Simulation summary

HSE06-D3(BJ)//r2SCAN+rVV10 with a CCSD(T) cluster correction run on Si(111), with one H on each top Si atom, etch step (*Si)3SiI + HI(g) → (*Si)2SiI2 + *SiH (HI breaking the Si-Si back bond), 1.15 nm² cell (remark: r2SCAN+rVV10 missed its lab check on barriers) finished: activation energy Ea with respect to the adsorbed reactant state = 2.29 eV, E(TS) − E(separated reactants) = 2.06 eV, backward barrier = 1.36 eV, overall Ea (max. rise from any state to a later state) = 2.29 eV
RPBE//r2SCAN+rVV10 run on OH-covered SiO2 (101) surface (α-cristobalite model) with 4.9 (Si-O)3Si-OH groups per nm², etch step (*NH)(*O)2SiF + H2O(g) → (*O)2SiF(OH)···*NH2 (H2O adding across the Si-N back bond; NH in place of one of the site's O neighbours), 1.63 nm² slab cell (remark: r2SCAN+rVV10 missed its lab check on barriers) finished: energy barrier from the adsorbed state = 1.57 eV, energy of the transition state relative to the isolated reactants = 1.24 eV, barrier height for the reverse reaction = 0.82 eV
r2SCAN+rVV10 run on Ge(100)-(2×1), with one H on each dimer atom, reaction Ge-H* + Ti(OiPr)4 → Ge-OiPr* + TiH(OiPr)3 (ligand's swap with surface hydrogen), 1.28 nm² cell (remark: not checked against measurements; crowded by its periodic images) finished: energy barrier measured from the adsorbed state = 1.27 eV, apparent activation energy (TS relative to the separated reactants) = 0.49 eV, ΔE‡_rev (adsorbed products) = 0.10 eV
RPBE//r2SCAN+rVV10 run on (0001) surface of fluorinated α-Al2O3, 10.2 F atoms/nm², ligand transfer F* + SiBr4 → Br* + SiFBr3, which hands Br to a top Al atom (originally bonded to 2 O and 2 F), 1.37 nm² slab cell (remark: r2SCAN+rVV10 missed its lab check on barriers; the starting site has a lower form) finished: energy barrier from the adsorbed state = 0.75 eV, energy of the transition state relative to the isolated reactants = 1.35 eV, barrier for the reverse step, starting from the adsorbed products = 1.16 eV, overall activation barrier including product desorption (maximum energy increase from any state to a subsequent one) = 1.35 eV
rev-vdW-DF2//r2SCAN+rVV10 run on fluorinated monoclinic ZrO2(-111), with 18.0 F per nm², ligand transfer F* + SiBr4 → Br* + SiFBr3, which hands Br to a top Zr atom (originally bonded to 5 F and 3 O), 1.33 nm² cell (remark: r2SCAN+rVV10 missed its lab check on barriers; no saddle was found; the product has a lower form; the starting site has a lower form; the surface is metastable, as it has a lower form) finished: energy barrier from the adsorbed state = 1.09 eV, overall activation barrier including product desorption (maximum energy increase from any state to a subsequent one) = 1.09 eV
rev-vdW-DF2//r2SCAN+rVV10 run on Si0.5Ge0.5(100) in which every dimer has its Si capped by OH and its Ge by H, on alternate sides of the row, etch step (*GeH)(*Si)2Si(OH) + H2O(g) → (*Si)2Si(OH)2 + *GeH2 (H2O breaking the Si-Ge dimer bond), initial-state d(Si–O) = 1.66 Å, d(Si–Si) = 2.35, 2.37 Å, d(Si–Ge) = 2.47 Å, 1.22 nm² surface cell (remark: r2SCAN+rVV10 missed its lab check on barriers; one random arrangement of the alloy) finished: energy barrier from the adsorbed state = 1.26 eV, energy of the transition state relative to the isolated reactants = 0.67 eV, barrier height for the reverse reaction = 1.59 eV
HSE06-D3(BJ)//r2SCAN+rVV10 with a ωB97M-V cluster correction run on (0001) surface of β-Si3N4 covered with NH2 (6.0 nm⁻²) and NH (6.0 nm⁻²), reaction N-Si(SiCl3)Cl2* + NH2 → N-Si(SiCl3)Cl(NH2)* + Cl (ligand's substitution by a radical; following N-H* + Si2Cl6 → N-Si(SiCl3)Cl2* + HCl; the grafted Si is bonded to one NH of the surface; SiCl3 = trichlorosilyl), A_cell = 1.50 nm² (remark: not checked against measurements; a barrierless path may exist) finished: Ea from the initial state of the path = 0.47 eV, ΔE‡ relative to separated reactants = 0.25 eV
r2SCAN+rVV10 run on GaN(10-10) surface with one terminal Ga-F bond per top-layer Ga and one terminal N-H bond per top-layer N, etch step *GaF + *NH + HF(g) + H2O(g) → *GaF-F + *NH-H + H2O(g) (HF splitting its H-F bond over GaF and NH, with H2O as the proton's relay), A_cell = 0.99 nm² (remark: not checked against measurements; a higher saddle may lie on the way; the saddle covers only a later part of the step) finished: activation energy Ea with respect to the adsorbed reactant state = 1.63 eV, E(TS) − E(separated reactants) = 0.22 eV, overall Ea (max. rise from any state to a later one, incl. desorption) = 2.12 eV
r2SCAN+rVV10 run on hydroxylated HfO2(-111) of the monoclinic phase, with 2.3 terminal and 2.3 bridging OH groups per nm², reaction O-H* + InCl3 → O-InCl2* + HCl (first ligand exchange), A_cell = 1.31 nm² (remark: this method missed its lab check on barriers; no saddle was found) finished: reaction barrier with respect to the adsorbed initial state = 2.23 eV
RPBE//r2SCAN+rVV10 run on adsorbate-free β-Ga2O3(010), etch step CF3I(g) → CF3 (on 1 O) + I (on 2 Ga), with the surface's Ga-O formed, and Ga-O and Ga-O parted (CF3I breaking its C-I bond), A_cell = 1.37 nm² (remark: not checked against measurements; the surface is metastable, as it has a lower form) finished: activation energy Ea with respect to the adsorbed reactant state = 1.71 eV, E(TS) − E(separated reactants) = 1.56 eV, backward barrier = 4.02 eV
RPBE//r2SCAN+rVV10 run on θ-phase TaN(0001) with one monolayer of NH occupying the lattice sites of the next N layer, reaction N-Ta(NtBu)(NEt2)2* + H → N-Ta(NtBu)(NEt2)* + HNEt2 (ligand's removal by a hydrogen atom; following N-H* + Ta(NtBu)(NEt2)3 → N-Ta(NtBu)(NEt2)2* + HNEt2; the grafted Ta is bonded to one N of the surface), in-plane supercell area 0.89 nm² (remark: not checked against measurements; its electronic state is in doubt) finished: energy barrier measured from the adsorbed state = 0.92 eV, apparent activation energy (TS relative to the separated reactants) = 0.08 eV, ΔE‡_rev (adsorbed products) = 2.80 eV
RPBE//r2SCAN+rVV10 run on clean GaAs(110) (ε∥ = −1.5%), reaction AsH3(g) → AsH2* + H* (dissociative adsorption; AsH2 goes to the Ga atom and H to the As atom) at two bonded surface atoms (bare Ga and bare As), in-plane supercell area 1.31 nm² (remark: r2SCAN+rVV10 missed its lab check on barriers) finished: energy barrier measured from the adsorbed state = 1.11 eV, apparent activation energy (TS relative to the separated reactants) = 1.08 eV, reverse activation barrier Ea(rev) = 0.64 eV